| Compound | Space group | Case | Method | Average nearest-neighbor outward relaxation at the defect site [angstrom] | Maximum host-atom displacement Δr_max [angstrom] |
|---|---|---|---|---|---|
| Mg4SnSiO8 | F-43m | neutral Si-on-Mg antisite, 28-atom cell | r2SCAN | -0.035 | 0.243 |
| trigonal Ga6N5As | P3m1 | V_N^0 center (site 2 of 5), 36 atoms per supercell | PBEsol | -0.225 | 0.996 |
| GeSi4 | R3m | neutral Si vacancy (site 5 of 8), 30-atom cell | PBEsol | -0.341 | 0.616 |
| wurtzite AlN | P63mc | V_Al^0 center, 36-atom supercell at -0.5% (0001) epitaxial strain | PBEsol | 0.181 | 0.217 |
| orthorhombic Al2Cu | Pmmm | V_Al^0 center (next to 10 Al and 2 Cu), 36 atoms per supercell | PBEsol | -0.052 | 0.097 |
| ZrTi3O8 | Cm | neutral O vacancy (site 5 of 8), 36-atom cell | PBEsol | 0.229 | 0.410 |
| 2H-WS2 | - | S_W^0 center, 24 atoms per supercell | rev-vdW-DF2 | 0.025 | 0.069 |
| cubic AgCuNiAl | F-43m | V_Cu^0 center, 32 atoms per supercell | PBE | -0.124 | 0.291 |
| trigonal Ti3VSi2C2 | P3m1 | v_C^0 center (next to 6 Ti), 32 atoms per supercell | r2SCAN | 0.052 | 0.053 |
| rhombohedral LuInScAlO6 | R3 | In_Al^0 center, 40 atoms per supercell | r2SCAN | 0.175 | 0.226 |
| zinc-blende AlP | F-43m | V_Al^0 center, 32 atoms per supercell | PBEsol | -0.096 | 0.096 |
| Na2MoO4 | Fd-3m | neutral Na vacancy, 28-atom cell | r2SCAN | 0.089 | 0.129 |